DFT results

Al4BN5 (R3m)
functional: TM
hole mass (harmonic mean over directions): 0.738 m_e

Rb2LuGaBrCl5 (P1)
functional: r2SCAN meta-GGA
hole mass (harmonic mean over directions): 0.832 m_e
shear modulus (Hill average): 3.83 GPa
Young's modulus (Hill average): 10.74 GPa
highest zone-centre vibration of the computed cell: 269.5 cm⁻¹
Poisson's ratio (Hill average): 0.403
longitudinal speed of sound in a polycrystal: 2.600 km/s

silver rubidium bismuth sulfide (AgRbBi2S4) (C2)
functional: r2SCAN meta-GGA
hole mass (harmonic mean over directions): 0.770 m_e

magnesium yttrium tin oxide (MgY2SnO6) (R-3)
functional: r²SCAN+D3(BJ)
hole mass (harmonic mean over directions): 1.798 m_e

La4Te3SeS2 (Pm)
functional: DFT-LDA
hole mass (harmonic mean over directions): 0.908 m_e

Ag3C3N3Te2S (Cm)
functional: MVS
hole mass (harmonic mean over directions): 0.615 m_e

Ge2BiNbO6 (R3)
functional: r2SCAN meta-GGA
hole mass (harmonic mean over directions): 0.783 m_e

lanthanum yttrium oxide (La4Y2O9) (P3m1)
functional: HSE06 hybrid DFT
remark: doubtful
hole mass (harmonic mean over directions): 3.205 m_e

rubidium gold fluoride (Rb2AuF) (Cmcm)
functional: r²SCAN+SOC
hole mass (harmonic mean over directions): 0.772 m_e

gold aluminum sulfide (AuAlS2) (I-42d)
functional: rSCAN
hole mass (harmonic mean over directions): 0.774 m_e

Y4O4I3Br (Cm)
functional: HSE06+D3(BJ)
hole mass (harmonic mean over directions): 0.585 m_e
energy of mixing from YOBr and YOI in the R-3m structure: 1.541 meV/atom

HgPb3Se3Te (R3m)
functional: r²SCAN+SOC
hole mass (harmonic mean over directions): 0.597 m_e

Cs2KRbAu2P2 (Pm)
functional: AK13
remark: doubtful
hole mass (harmonic mean over directions): 2.117 m_e

KRbCl2F2 (Cmcm)
functional: PBEsol+D3
remark: doubtful
hole mass (harmonic mean over directions): 3.092 m_e

indium gallium aluminum antimonide (InGaAl3Sb5) (Imm2)
functional: r2SCAN meta-GGA
hole mass (harmonic mean over directions): 0.150 m_e

calcium aluminum titanium oxide (CaAl2TiO6) (R-3)
functional: DFT (PBEsol)
remark: doubtful
hole mass (harmonic mean over directions): 1.002 m_e

In2GaPAs2 (Imm2)
functional: r2SCAN meta-GGA
hole mass (harmonic mean over directions): 0.092 m_e

Pb3GeS3Se (R3m)
functional: r2SCAN meta-GGA
hole mass (harmonic mean over directions): 0.157 m_e

Sn2GeSiO8 (C2/m)
functional: r²SCAN+rVV10
hole mass (harmonic mean over directions): 1.374 m_e

CdSnTeO6 (P312)
functional: DFT (PBEsol)
remark: doubtful
hole mass (harmonic mean over directions): 4.125 m_e

HfAuAl (F-43m)
functional: LAK
hole mass (harmonic mean over directions): 0.836 m_e

RbCaSbCl6 (P312)
functional: optB86b-vdW
remark: doubtful
hole mass (harmonic mean over directions): 4.623 m_e

B4PAs2Sb (Pmm2)
functional: SCAN+rVV10
hole mass (harmonic mean over directions): 0.238 m_e

LiNbRhIn intermetallic (F-43m)
functional: DFT (PBEsol)
hole mass (harmonic mean over directions): 0.284 m_e
shear modulus (Hill average): 71.74 GPa
Young's modulus (Hill average): 186.2 GPa
elastic constant C11: 215.8 GPa
elastic constant C12: 122.0 GPa

Ag2HgGeS3Te (Cm)
functional: r2SCAN meta-GGA
remark: doubtful: the gap is so narrow that the bands may be inverted
hole mass (harmonic mean over directions): 0.712 m_e

Be2Si2P3Sb (C2)
functional: DFT (PBEsol)
hole mass (harmonic mean over directions): 0.293 m_e
shear modulus (Hill average): 61.23 GPa
Young's modulus (Hill average): 148.7 GPa
Poisson's ratio (Hill average): 0.214
longitudinal speed of sound in a polycrystal: 7.133 km/s

K2Mg3SiP4 (C222)
functional: r2SCAN meta-GGA
hole mass (harmonic mean over directions): 0.897 m_e

francium aluminum sulfide (FrAlS2) (C2/c)
functional: r²SCAN+rVV10
hole mass (harmonic mean over directions): 1.930 m_e

LiY2C3O9F (P-6m2)
functional: DFT (PBEsol)
hole mass (harmonic mean over directions): 1.675 m_e
shear modulus (Hill average): 45.61 GPa
Young's modulus (Hill average): 120.9 GPa
elastic constant C11: 222.1 GPa
elastic constant C12: 105.3 GPa
elastic constant C13: 45.36 GPa

cesium potassium gallium sulfide (CsKGa2S4) (I422)
functional: DFT (PBEsol)
hole mass (harmonic mean over directions): 0.699 m_e
shear modulus (Hill average): 15.38 GPa
Young's modulus (Hill average): 39.07 GPa
highest zone-centre vibration of the computed cell: 369.2 cm⁻¹
energy of mixing from KGaS2 and CsGaS2 in the I4/mcm structure: 8.867 meV/atom
Poisson's ratio (Hill average): 0.270

BaSrNBr (R3m)
functional: LAK
remark: doubtful
hole mass (harmonic mean over directions): 6.874 m_e

GaSeS (Pmna)
functional: r2SCAN meta-GGA
hole mass (harmonic mean over directions): 0.653 m_e